CuInSn2SiN4 (space group P1)
functional: r2SCAN+rVV10
E_form: -0.23 eV per atom

HfZrSn2O6 (space group P21/c)
functional: r2SCAN+rVV10
E_form: -2.86 eV per atom

Mg2O(CN2) (space group No. 164)
functional: r2SCAN+rVV10
E_form: -1.50 eV per atom

ScCrF5 (space group No. 129)
functional: r2SCAN+U
E_form: -3.41 eV per atom

Y2Zr2O7 (space group No. 6)
functional: r²SCAN
E_form: -3.77 eV per atom
experimental value: Y2Zr2O7 (Fm-3m): formation enthalpy = -3.8838 eV/atom (298 K)

LaMgNiN2 (space group No. 59)
functional: r²SCAN
E_form: -0.88 eV per atom

Y2NiSiO6 (space group No. 15)
functional: r2SCAN+U
E_form: -3.15 eV per atom

Mn2NbGa (space group No. 225)
functional: r2SCAN+rVV10
E_form: -0.21 eV per atom

YHf3N3 (space group R3m)
functional: r²SCAN
E_form: -1.71 eV per atom

Zn3O2Se (space group No. 189)
functional: r2SCAN+rVV10
E_form: -1.16 eV per atom

Cu3MoO3 (space group No. 99)
functional: r²SCAN
E_form: -1.14 eV per atom

Y2In3N5 (space group No. 160)
functional: r²SCAN
E_form: -0.62 eV per atom

Sc3AsO6 (space group P3)
functional: r2SCAN+rVV10
E_form: -3.21 eV per atom

Fe2Ga3Al5 (space group P21)
functional: r²SCAN
E_form: -0.14 eV per atom

Cr2NbO6 (space group P63/mcm)
functional: r2SCAN+U
E_form: -2.19 eV per atom

Ca3Sc (space group No. 217)
functional: r²SCAN
E_form: 0.13 eV per atom

TiWN3 (space group Cm)
functional: r²SCAN
E_form: -1.02 eV per atom

BaRh2Ge2As4 (space group P-1)
functional: r²SCAN
E_form: -0.50 eV per atom

FeHfZrS5 (space group No. 11)
functional: r2SCAN+rVV10
E_form: -1.46 eV per atom

CuSc2O4 (space group No. 14)
functional: r²SCAN
E_form: -2.89 eV per atom

Ta3Mo3C (space group No. 8)
functional: r²SCAN
E_form: -0.32 eV per atom

SrB2O3(OH)2 (space group No. 13)
functional: r2SCAN+rVV10
E_form: -2.42 eV per atom

Sc3BSe6 (space group Pnma)
functional: r2SCAN+rVV10
E_form: -1.46 eV per atom

YPtGe (space group No. 109)
functional: r²SCAN
E_form: -1.16 eV per atom

MnFeRu2Al2 (space group No. 123)
functional: r²SCAN
E_form: -0.37 eV per atom

Cu2TiO3(SeO3) (space group No. 2)
functional: r2SCAN+rVV10
E_form: -1.56 eV per atom

Al2ZrS5 (space group No. 63)
functional: r2SCAN+rVV10
E_form: -1.39 eV per atom

YAgOTe (space group P4/nmm)
functional: r²SCAN
E_form: -2.04 eV per atom

La2CuAlO6 (space group P21/c)
functional: r2SCAN+U
E_form: -2.92 eV per atom

MgSn2Sb2 (space group No. 164)
functional: r2SCAN+rVV10
E_form: -0.08 eV per atom

Sr2LuYAl2Ti2O12 (space group No. 1)
functional: r²SCAN
E_form: -3.50 eV per atom

Cd4AlPTe4 (space group No. 4)
functional: r2SCAN+rVV10
E_form: -0.50 eV per atom